DFT results

## Pt₈V [I4/mmm, No. 139]
MS-B86bl results
remark: doubtful: it includes the strain energy of another functional's geometry
energy of formation: -0.31 eV/atom

## TiRb₂Cl₄Br₂ [I4/mmm, No. 139], Se substituting for Cl (Se_{Cl}), 1 of 16 replaced
SevenNet-0 (machine-learned potential) results
substitution energy: 1.91 eV

## D019 Co₃Mo, Ge substituting for Co (Ge_{Co}), 1 of 18 replaced
DFT-r2SCAN results
remark: doubtful
substitution energy: 0.00 eV

## antifluorite potassium hexabromoiridate, (111) slab, film thickness 5.9 Å
r2SCAN+SOC results
remark: doubtful: it includes the strain energy of another functional's geometry
surface energy: 0.08 J/m2

## GaIn₃Se₂S₂ [P3m1, No. 156], Sn substituting for In (Sn_{In}) (site 4 of 6), 1 of 18 replaced
HSE06+D3(BJ) results
calculated widest gap near the Fermi level: 0.913 eV
calculated gap between filled and empty levels: 0.038 eV
largest spin moment on one atom: 0.155 μB

## Ti₃Al₄C₆ [R3̄m, No. 166], Hf substituting for Ti (Hf_{Ti}) (site 2 of 2), 1 of 12 replaced
DFT-r2SCAN results
lattice constant a: 3.223 Å
lattice constant c: 47.24 Å
mean distance from the doped site to its 6 nearest neighbours: 2.286 Å
change in volume per atom: 0.924 %

## Zr₂Hf₃S₈Te₂ [Cm, No. 8], two-dimensional (2D) nanosheet, 1 ML
optPBE-vdW results
remark: doubtful: it includes the strain energy of another functional's geometry
energy of formation: -1.49 eV/atom

## Al₃NiCa₃Si₂ [P6̄2m, No. 189], (101̄0) slab, film thickness 11.8 Å
HISS results
density of states within about 0.2 eV of the Fermi level: 0.475 states/eV per atom

## Zr₈C₅N₃ [R3̄m, No. 166]
DFT-HSE06 results
density of states within about 0.4 eV of the Fermi level: 0.194 states/eV per atom
shear modulus (Hill average): 190.5 GPa
Young's modulus (Hill average): 456.6 GPa
elastic constant C11: 506.3 GPa
elastic constant C12: 125.0 GPa
elastic constant C13: 127.8 GPa

## Li₂TiO₃ (lithium metatitanate) [C2/c, No. 15], (010) slab, film thickness 12.8 Å
WC results
electron affinity: 4.36 eV

## Nb3CrAl2C2 [P3m1]
rMS-RPBEl results
density of states within about 0.4 eV of the Fermi level: 0.448 states/eV per atom

## PdZrSb2, (100) film, about 8 Å thick (on the ordered crystal's own axes), with Bi for the outermost Sb
DFT-r2SCAN results
remark: doubtful
density of states within about 0.2 eV of the Fermi level: 0.624 states/eV per atom